Simulation summary

Within r2SCAN+rVV10, the reaction [C7H7N]H* + Ru(EtCp)2 → [C7H7N]Ru(EtCp)* + EtCpH (Ru(EtCp)2 = bis(ethylcyclopentadienyl)ruthenium) at a full inhibitor layer of p-toluidine (bound by toluidine → C7H8N* + ½ H2; 1.9 per nm²) on clean ruthenium (0001) surface (surface cell area 1.57 nm²) is found to have a Bader partial charge on the reacting N atom in the transition-state structure of -1.23 e, a Bader partial charge on the reacting H atom in the transition-state structure of 0.21 e, a Bader partial charge on the reacting Ru atom in the transition-state structure of 0.83 e and a Bader partial charge on the reacting C atom in the transition-state structure of -0.10 e.
The reaction N-H* + Cu(hfac)2 → N-Cu(hfac)* + Hhfac (Cu(hfac)2 = bis(hexafluoroacetylacetonato)copper) on a-Si3N4 with 4.3 NH2/nm² and 4.3 NH/nm² (surface cell area 2.33 nm²) was studied in r2SCAN+rVV10 (remark: an unconfirmed saddle; one patch of a glass that a learned potential made; the saddle may be that of another motion; the slab has a lower form), where its Bader partial charge on the reacting N atom in the transition-state structure equals -1.96 e, its Bader partial charge on the reacting H atom in the transition-state structure equals 0.62 e and its Bader partial charge on the reacting Cu atom in the transition-state structure equals 1.03 e.
The reaction [C6H5N]H* + ZnEt2 → [C6H5N]ZnEt* + C2H6 (ZnEt2 = diethylzinc) at a full inhibitor layer of aniline (bound by aniline + OH* → C6H6N* + H2O; 4.5 per nm²), less one molecule per cell, on OH-terminated amorphous Al2O3 (7.2 OH nm⁻²) (surface cell area 1.11 nm²) was studied in r2SCAN+rVV10 (remark: an unconfirmed saddle; one patch of a glass that a learned potential made; the slab has a lower form), where its Bader partial charge on the reacting N atom in the transition-state structure equals -1.60 e, its Bader partial charge on the reacting H atom in the transition-state structure equals 0.36 e, its Bader partial charge on the reacting Zn atom in the transition-state structure equals 0.96 e and its Bader partial charge on the reacting C atom in the transition-state structure equals -0.35 e.
The reaction [C6H6N]* + TiI4 → I* + [C6H6N]TiI3* at a full inhibitor layer of aniline (bound by aniline → C6H6N* + ½ H2; 4.5 per nm²), less one molecule per cell, on clean TiN(100) (surface cell area 1.78 nm²) was studied in r2SCAN+rVV10, where its Bader partial charge on the reacting N atom in the transition-state structure equals -1.27 e and its Bader partial charge on the reacting I atom in the transition-state structure equals -0.52 e.